DFT results

r2SCAN+U run on Sr2SmCu2GaO7 (Ima2) (remark: 4f levels left out) finished: E_above_hull = 0.0 meV per atom, density ρ = 6.15 g/cm³, total mag. moment w/o 4f contribution = 0.00 μB per formula unit
r²SCAN run on Sc2Al3 (Fdd2) finished: imaginary part of the dielectric constant due to interband transitions at 3 eV = 12, imaginary part of the dielectric constant due to interband transitions at 5 eV = 12
r²SCAN run on B19 MoRh (Pmma) (remark: metallic, and in good metals electrons carry most of the heat) finished: bulk-to-shear modulus ratio = 2.08, longitudinal wave velocity = 6.42 km s⁻¹, shear wave velocity = 3.48 km s⁻¹, v_m = 3.88 km s⁻¹, Θ_D = 474 K, κ_min = 1.3 W/mK
r2SCAN+rVV10 run on FrCdCmSe3 (Cmcm) finished: ΔE to next VB (same spin) = 0.00 eV
r²SCAN run on PtIn6Ga2O8 (Fm-3m) finished: shortest Ga–O distance = 1.89 Å, shortest In–O distance = 2.26 Å, shortest Pt–In distance = 2.54 Å
r²SCAN run on Sc4IrAg3 (P4/mmm) finished: maximum ρλ over the transport axes = 11.1 ×10⁻¹⁶ Ω m²
r2SCAN+U run on Cs3KPu2Br9 (P-1) finished: Pu 6d contribution to N(E_F) in states per eV per Pu atom = 0.022, Pu 5f contribution to N(E_F) in states per eV per Pu atom = 3.30, Br 4p contribution to N(E_F) in states per eV per Br atom = 0.028
r²SCAN run on Ti2Pd3Ag (P4mm) finished: formation enthalpy = -0.5 eV atom⁻¹